Al11Mg (P6/mmm); r2SCAN; bulk modulus 80 GPa